Simulation summary

| compound | space group | functional | electrical resistivity at 300 K [μΩ-cm] |
|---|---|---|---|
| Li2IrGa | F-43m | DFT (PBEsol) | 7 |